Relaxed structures from a DFT study of C on Al's site next to C on Al's site in Al2O3 (R-3c)

They can include metastable forms, forms that only their symmetry keeps from distorting, and reference structures, such as a clean host or a free molecule. Many lattices were held, and may come from another functional. Learned potentials proposed many of the starting structures, and made any amorphous part.

A supercell with the defect (30 Al, 2 C and 48 O atoms, charge +4, net moment 2 μB), relaxed in r2SCAN:
80
Lattice="4.7596 8.2438 0 9.5191 0 0 4.7596 -2.7479 -8.6642" pbc="T T T"
Al 11.913 4.14 -8.451
Al 14.298 -0.026 -8.419
Al 9.513 0.055 -8.39
Al 16.619 4.083 -8.398
O 10.43 -1.341 -7.597
O 12.656 -0.159 -7.575
O 7.857 -0.108 -7.573
O 14.988 1.457 -7.562
O 8.045 2.724 -7.596
O 12.799 2.736 -7.582
O 10.253 4.016 -7.624
O 12.665 5.619 -7.619
O 17.308 5.598 -7.629
O 5.691 -1.42 -7.549
O 10.286 1.527 -7.537
O 14.962 3.997 -7.515
Al 11.944 1.31 -6.812
Al 9.414 5.453 -6.795
Al 14.293 5.553 -6.799
Al 7.124 1.361 -6.732
Al 7.192 -1.363 -6.292
Al 11.805 -1.379 -6.283
Al 14.269 2.678 -6.288
Al 9.459 2.762 -6.317
O 4.009 -1.421 -5.597
O 8.699 4.23 -5.582
O 11.264 5.22 -5.523
O 8.806 -1.525 -5.406
O 6.397 0.023 -5.367
O 11.165 0.203 -5.434
O 8.585 1.388 -5.418
O 13.309 1.393 -5.399
O 6.356 2.584 -5.4
O 11.249 2.99 -5.365
C 11.901 4.133 -5.416
O 13.22 4.116 -5.4
O 15.681 5.464 -5.396
Al 7.153 4.061 -4.655
Al 4.727 -0.005 -4.604
Al 9.518 0.027 -4.586
Al 7.139 1.347 -4.078
Al 11.931 1.378 -4.06
Al 14.265 5.556 -4.01
O 3.349 -0.019 -3.266
O 10.261 1.351 -3.298
O 7.852 2.898 -3.258
O 5.737 4.153 -3.268
O 8.198 5.501 -3.264
O 10.168 6.628 -3.299
O 15.061 7.034 -3.264
O 8.073 -0.015 -3.246
O 5.493 1.17 -3.231
C 9.517 5.484 -3.248
O 12.649 2.794 -3.068
O 10.153 4.398 -3.141
O 12.719 5.387 -3.082
Al 9.466 2.737 -2.373
Al 4.853 2.753 -2.381
Al 7.149 6.939 -2.376
Al 11.958 6.855 -2.347
Al 9.534 0.013 -1.932
Al 4.714 0.064 -1.852
Al 7.124 4.065 -1.865
Al 12.003 4.164 -1.869
O 6.372 -0.153 -1.127
O 1.67 -0.084 -1.103
O 4.002 1.533 -1.089
O 8.801 1.481 -1.091
O 6.228 2.715 -1.067
O 10.967 2.794 -1.115
O 6.456 5.62 -1.149
O 8.619 6.882 -1.082
O 13.372 6.893 -1.068
O 4.109 4.019 -1.035
O 8.752 3.998 -1.045
O 11.165 5.601 -1.04
Al 7.145 1.319 -0.274
Al 4.799 5.534 -0.267
Al 2.36 1.399 -0.246
Al 9.504 5.478 -0.213

A supercell with the defect (30 Al, 2 C and 48 O atoms, charge +4, net moment 2 μB), relaxed in HSE06:
80
Lattice="4.7596 8.2438 0 9.5191 0 0 4.7596 -2.7479 -8.6642" pbc="T T T"
Al 11.913 4.138 -8.452
Al 14.295 -0.027 -8.414
Al 9.506 0.058 -8.388
Al 16.628 4.082 -8.392
O 10.419 -1.344 -7.603
O 12.662 -0.17 -7.552
O 7.85 -0.114 -7.578
O 14.983 1.455 -7.56
O 8.045 2.708 -7.614
O 12.798 2.734 -7.583
O 10.257 4.004 -7.631
O 12.664 5.619 -7.625
O 17.304 5.602 -7.614
O 5.679 -1.427 -7.538
O 10.28 1.522 -7.538
O 14.96 3.996 -7.511
Al 11.938 1.311 -6.826
Al 9.42 5.416 -6.804
Al 14.284 5.547 -6.797
Al 7.124 1.362 -6.743
Al 7.187 -1.369 -6.291
Al 11.77 -1.381 -6.299
Al 14.269 2.679 -6.288
Al 9.432 2.77 -6.319
O 3.997 -1.383 -5.599
O 8.721 4.237 -5.569
O 11.267 5.208 -5.54
O 8.802 -1.529 -5.407
O 6.395 0.022 -5.366
O 11.153 0.197 -5.438
O 8.58 1.383 -5.419
O 13.305 1.394 -5.394
O 6.358 2.583 -5.403
O 11.252 2.988 -5.359
C 11.897 4.125 -5.418
O 13.211 4.106 -5.394
O 15.679 5.467 -5.395
Al 7.172 4.065 -4.675
Al 4.75 0.039 -4.577
Al 9.504 0.018 -4.583
Al 11.908 1.335 -4.087
Al 7.154 1.355 -4.081
Al 14.246 5.552 -3.989
O 3.353 -0.02 -3.27
O 10.263 1.351 -3.298
O 7.856 2.903 -3.257
O 5.738 4.15 -3.269
O 8.207 5.511 -3.27
O 10.166 6.629 -3.306
O 15.06 7.034 -3.262
O 8.078 -0.009 -3.245
O 5.505 1.176 -3.227
C 9.521 5.492 -3.246
O 12.661 2.757 -3.065
O 10.15 4.41 -3.124
O 12.696 5.38 -3.095
Al 9.471 2.743 -2.373
Al 4.888 2.755 -2.365
Al 7.149 6.939 -2.376
Al 11.986 6.848 -2.345
Al 9.534 0.011 -1.921
Al 7.133 4.07 -1.867
Al 11.998 4.201 -1.86
Al 4.72 0.062 -1.838
O 6.457 5.621 -1.153
O 1.675 -0.081 -1.104
O 6.378 -0.149 -1.126
O 3.997 1.543 -1.113
O 8.808 1.487 -1.086
O 6.24 2.717 -1.061
O 10.979 2.8 -1.126
O 4.113 4.015 -1.05
O 8.62 6.883 -1.081
O 13.373 6.909 -1.051
O 8.753 3.998 -1.04
O 11.161 5.613 -1.033
Al 7.152 1.316 -0.277
Al 2.363 1.401 -0.25
Al 4.79 5.536 -0.272
Al 9.505 5.479 -0.212

A supercell with the defect (30 Al, 2 C and 48 O atoms, charge +4, net moment 2 μB), relaxed in PBEsol:
80
Lattice="4.7596 8.2438 0 9.5191 0 0 4.7596 -2.7479 -8.6642" pbc="T T T"
Al 9.515 0.043 -8.395
Al 14.297 -0.029 -8.414
Al 11.917 4.144 -8.448
Al 16.603 4.087 -8.397
O 5.702 -1.418 -7.555
O 10.444 -1.34 -7.59
O 12.647 -0.158 -7.598
O 7.86 -0.103 -7.57
O 14.986 1.46 -7.561
O 8.041 2.736 -7.58
O 12.798 2.739 -7.582
O 10.25 4.019 -7.623
O 12.666 5.62 -7.613
O 17.318 5.589 -7.64
O 10.287 1.528 -7.544
O 14.959 3.995 -7.512
Al 11.952 1.303 -6.812
Al 9.42 5.476 -6.783
Al 14.3 5.557 -6.801
Al 7.116 1.352 -6.72
Al 7.192 -1.363 -6.292
Al 11.839 -1.372 -6.265
Al 9.489 2.74 -6.312
Al 14.265 2.68 -6.281
O 4.021 -1.455 -5.577
O 8.683 4.202 -5.603
O 11.25 5.223 -5.514
O 8.808 -1.526 -5.402
O 6.4 0.022 -5.364
O 11.173 0.21 -5.432
O 8.586 1.387 -5.418
O 13.31 1.391 -5.403
O 6.353 2.581 -5.394
O 11.248 2.987 -5.378
C 11.899 4.134 -5.418
O 13.218 4.128 -5.397
O 15.684 5.461 -5.396
Al 4.708 -0.037 -4.627
Al 9.528 0.029 -4.594
Al 7.141 4.059 -4.642
Al 7.13 1.344 -4.071
Al 11.95 1.41 -4.037
Al 14.277 5.558 -4.022
O 3.347 -0.018 -3.262
O 10.258 1.351 -3.3
O 7.85 2.899 -3.262
O 5.734 4.156 -3.268
O 8.2 5.489 -3.267
O 10.169 6.63 -3.286
O 15.064 7.036 -3.27
O 8.072 -0.014 -3.246
O 5.485 1.163 -3.232
C 9.519 5.483 -3.246
O 12.637 2.828 -3.088
O 10.168 4.394 -3.15
O 12.735 5.415 -3.061
Al 4.819 2.746 -2.4
Al 9.466 2.736 -2.372
Al 7.153 6.937 -2.383
Al 11.928 6.877 -2.352
Al 9.542 0.021 -1.945
Al 4.706 0.07 -1.852
Al 7.117 4.06 -1.863
Al 11.998 4.141 -1.881
O 6.458 5.622 -1.152
O 6.371 -0.154 -1.121
O 1.672 -0.087 -1.104
O 4.011 1.531 -1.066
O 8.798 1.476 -1.095
O 6.214 2.713 -1.074
O 10.956 2.792 -1.109
O 8.752 3.997 -1.051
O 8.619 6.878 -1.083
O 13.376 6.881 -1.084
O 4.1 4.028 -1.024
O 11.167 5.598 -1.041
Al 7.143 1.33 -0.269
Al 2.361 1.403 -0.251
Al 4.815 5.53 -0.268
Al 9.501 5.473 -0.216

A supercell with the defect (30 Al, 2 C and 48 O atoms, charge +4, net moment 2 μB), relaxed in RPBE:
80
Lattice="4.7596 8.2438 0 9.5191 0 0 4.7596 -2.7479 -8.6642" pbc="T T T"
Al 9.515 0.045 -8.395
Al 14.298 -0.03 -8.414
Al 11.917 4.145 -8.448
Al 16.603 4.086 -8.397
O 5.698 -1.419 -7.554
O 10.44 -1.339 -7.59
O 12.651 -0.155 -7.598
O 7.862 -0.099 -7.569
O 14.988 1.456 -7.56
O 8.038 2.736 -7.58
O 12.794 2.739 -7.581
O 10.252 4.024 -7.623
O 12.668 5.617 -7.612
O 17.319 5.586 -7.638
O 10.29 1.525 -7.543
O 14.961 3.999 -7.511
Al 11.953 1.302 -6.812
Al 9.419 5.476 -6.783
Al 14.301 5.559 -6.801
Al 7.116 1.354 -6.719
Al 7.192 -1.362 -6.291
Al 11.838 -1.372 -6.263
Al 9.49 2.74 -6.311
Al 14.265 2.682 -6.281
O 4.019 -1.454 -5.573
O 8.687 4.202 -5.596
O 11.249 5.228 -5.501
O 8.806 -1.522 -5.402
O 6.398 0.018 -5.363
O 11.171 0.206 -5.432
O 8.591 1.387 -5.417
O 13.314 1.392 -5.401
O 6.351 2.586 -5.393
O 11.243 2.987 -5.367
C 11.897 4.136 -5.409
O 13.222 4.127 -5.386
O 15.689 5.462 -5.395
Al 4.709 -0.035 -4.625
Al 9.528 0.029 -4.593
Al 7.142 4.061 -4.64
Al 7.13 1.345 -4.071
Al 11.948 1.409 -4.039
Al 14.276 5.557 -4.024
O 3.344 -0.018 -3.263
O 10.26 1.355 -3.301
O 7.852 2.895 -3.262
O 5.729 4.156 -3.269
O 8.196 5.49 -3.278
C 9.52 5.481 -3.255
O 10.175 6.63 -3.297
O 15.067 7.032 -3.271
O 8.067 -0.014 -3.247
O 5.487 1.168 -3.232
O 10.169 4.389 -3.163
O 12.639 2.827 -3.091
O 12.73 5.415 -3.069
Al 4.82 2.746 -2.401
Al 9.466 2.735 -2.373
Al 7.152 6.935 -2.383
Al 11.928 6.877 -2.353
Al 9.542 0.02 -1.945
Al 4.705 0.071 -1.852
Al 7.116 4.059 -1.864
Al 11.999 4.142 -1.881
O 6.457 5.618 -1.153
O 6.368 -0.152 -1.122
O 1.67 -0.083 -1.104
O 4.007 1.529 -1.067
O 8.796 1.473 -1.095
O 6.218 2.712 -1.074
O 10.96 2.792 -1.11
O 8.75 4 -1.053
O 8.623 6.878 -1.083
O 13.38 6.881 -1.084
O 4.099 4.031 -1.026
O 11.165 5.594 -1.042
Al 7.143 1.328 -0.269
Al 2.36 1.403 -0.25
Al 4.814 5.531 -0.267
Al 9.501 5.472 -0.217
